Compound; Symmetry; Case; Method; Remark; Result
non-crystalline Si₃N₄ with surface concentrations [NH₂] = 4.3 nm⁻² and [NH] = 4.3 nm⁻²; -; "etch step (*N)Si(OH)3 + H2O(g) + H2O(g) → *NH + H2O(g) + Si(OH)4(g) (H2O breaking the last Si-N back bond, with a second H2O as the proton's relay; once the site has reacted with 2 H2O), at the Si that starts bonded to O at 1.63, O at 1.64, O at 1.64 and N at 1.71 Å, whose 1.71 Å bond breaks, 1.16 nm² cell"; r2SCAN+rVV10; "one patch of a glass that a learned potential made; one site of one small amorphous model; the surface is metastable, as it has a lower form"; Hirshfeld partial charge on the reacting silicon in the transition state 0.51 e
unpassivated Au(111) surface; -; reaction WCl5 → WCl4* + Cl* (dissociative adsorption), 1.16 nm² cell; RPBE//r2SCAN+rVV10; not checked against measurements; "precursor-state adsorption energy before reaction (negative = bound) 1.04 eV; reaction energy from separated reactants to product 1.36 eV; E(product, best site found) − E(separated reactants) 1.39 eV"
Ir(111) (clean); -; band of the symmetric Ir-O stretch of O bonded to three Ir (one mode per cell) at the reacting site after the step MoO2Cl2 → MoOCl2* + O*, 1.0 nm² cell; r2SCAN+rVV10; "such values missed their lab check in r2SCAN+rVV10; the product may have lower forms"; harm. freq. 535 cm^-1
gaseous MoH2Cl3; -; name: trichlorodihydridomolybdenum; binary-encounter-Bethe (BEB) theory on G0W0 levels//ωB97X-D3(BJ); not checked against measurements; "maximum total electron ionization cross section σ_max 16.2 Å²; electron energy at the peak of the ionisation cross section 69 eV"
a-InGaZnO (In:Ga:Zn = 3:1:1); -; "O atom (neighbours Zn at 1.95 Å (which has 4 O), In at 2.11 Å (5 O), In at 2.15 Å (5 O); 2.57 Å from the defect) at interstitial H (charge -1; as H on metal; nearest metals In at 1.8 Å, In at 2.3 Å, In at 2.7 Å, In at 3.0 Å and Ga at 3.2 Å)"; r²SCAN; "not checked against measurements; a learned potential made the glass; usually not the lowest form at this charge; without the cell's charged background, about 0.2 eV higher per unit of positive charge; with the core hole its sign may differ"; "initial-state chemical shift of the O 1s binding energy from its mean in the defect-free film -0.50 eV; defect-induced initial-state shift in the O 1s binding energy of the same atom -0.78 eV"
the aqueous half-reaction [Ru(NH3)2(H2O)4]⁴⁺ + e⁻ ⇌ [Ru(NH3)2(H2O)4]³⁺; -; -; ωB97M-V/SMD//B3LYP-D4 with no outer waters and a literature proton hydration energy; "this method missed its lab check; the method's mean absolute error on like measurements is 0.49 V"; standard potential E° vs. SHE 3.06 V
unmodified tantalum (110); -; ordered monolayer of the phosphonic acid C11H25O4P (R-PO(OH)2 → RPO3H* + ½ H2, R = 11-hydroxyundecyl); rev-vdW-DF2; "not checked against measurements; a small difference, which magnifies errors"; "energy change per molecule added on taking the packing density from 3.72 to 4.35 per nm² (negative if energy is released) -4.3 eV; energy change per molecule added on taking the packing density from 4.35 to 5.21 per nm² (negative if energy is released) -3.1 eV"
initially clean Al(110) surface with F at a coverage of 1.1 × 10¹⁴ cm⁻²; -; recoil ejection of F from the surface, kick along the outward normal to the F atom, which has 1 F-Al bond to the surface and is outermost, 0.90 nm² cell at 0 K; r2SCAN molecular dynamics; "this method missed its lab check on differences between elements' cohesive energies; the fragment may still share charge with the slab where its flight was stopped"; "recoil ejection threshold 6.57 eV; threshold recoil energy normalized to the frozen-atom removal energy 1.19"
4H-silicon carbide; P6₃mc; C_{Si}-V_{Si}, 4H polytype, charge -2, Cs symmetry, local vibrational mode: the 4th highest of 4 found about its light atoms, in a phonon gap; r²SCAN; "its lab check passed, but had no case like this; the ground state's spin is unsure; further local modes may be missing"; harm. freq. 643 cm^-1
a-InGaZnO (In:Ga:Zn = 5:1:3); -; "In atom (bonded to 5 O; 3.19 Å from the defect) at an O vacancy holding one H (charge -1; as H on metal; the missing O was bonded to 3 In and 1 Zn; nearest metals In at 2.0 Å, In at 2.0 Å, Zn at 2.3 Å, In at 2.5 Å and In at 3.7 Å)"; HSE06 on r2SCAN geometries; "such values missed their lab check, which had only other elements; a learned potential made the glass; it may ionize in a larger cell; metals trap two of the electrons, and in HSE06 such forms are almost never as stable as charge +1"; ¹¹⁵In quadrupole coupling C_Q (eQV_zz/h) 259 MHz
β-Ga₂O₃ (C2/m) with substitutional Bi_Ga at a concentration of 1.6×10²¹ cm⁻³ (4.17% of Ga sites); -; periodic array of neutral dopants, site beside 6 O, at the undoped r2SCAN lattice, site symmetry m, no spin-orbit coupling; HSE06 on r2SCAN geometries; not checked against measurements; "calculated mean energy of the in-gap impurity band above the valence band maximum 1.66 eV; calculated lowest energy of the dopant-induced band in the gap, referenced to the top of the valence band 1.43 eV; calculated top of the impurity band in the band gap, measured from the valence band maximum 1.72 eV; in-gap impurity band filling 100 %; Bi-projected weight of the in-gap impurity band 30 %; weight on the first coordination shell of Bi of the impurity band (IB) within the bandgap 58 %"
a-InGaZnO (In:Ga:Zn = 2:1:3); -; "O atom (bonded to 2 In and 2 Zn; 2.75 Å from the defect) at an O vacancy holding one H (charge +1; as H on metal; the missing O was bonded to 2 In, 1 Ga and 1 Zn; nearest metals Ga at 1.7 Å, In at 2.2 Å, In at 2.5 Å, Zn at 2.5 Å and Ga at 3.2 Å)"; HSE06 on r2SCAN geometries; "such values missed their lab check; a learned potential made the glass"; NQCC C_Q for ¹⁷O 2.60 MHz
cubic diamond (carbon); -; Naᵢ defect, charge -1; PBEsol (partly with r2SCAN force constants) + T-matrix; "not checked against measurements; from a small supercell, whose images affect the defect strongly"; lowest phonon scattering resonance frequency (sharp or broad) from phase-shift analysis 8.1 THz
perovskite CaTiO3 with 4 Sr for Ca and 4 Zr for Ti in 8 formula units; -; one quasi-random cell, stress-free; HSE06 on r2SCAN+rVV10 geometries; "not checked against measurements; the perovskite cell's tilts and polarity may come from its cation order"; formation energy relative to 0.5 perovskite CaTiO₃ + 0.5 perovskite SrZrO₃ 120.3 meV per formula unit
a-GaZnO (Ga:Zn = 2:1); -; "O atom (bonded to 3 Ga and 1 Zn; 3.63 Å from the defect) at interstitial H (charge +1; as a hydroxyl; nearest metals Ga at 2.4 Å, Zn at 2.5 Å, Ga at 2.5 Å, Ga at 2.6 Å and Zn at 3.3 Å)"; r²SCAN; "such values missed their lab check; a learned potential made the glass"; "NQCC C_Q for ¹⁷O -2.72 MHz; quadrupolar asymmetry 0.80"
β-molybdenum disilicide; -; Pᵢ defect; HSE; "a lower state may be missing; a further charge may be stable; this method missed its lab check"; most positive thermodynamically stable charge state 1 e